Q: What does LDA (VWN) give for TaV2MoCN3 in P3m1 (+2.4% biaxial strain in the (0001) plane) (remark: doubtful: it includes the strain energy of another functional's geometry)?
A: The strain energy is 56.38 meV/atom.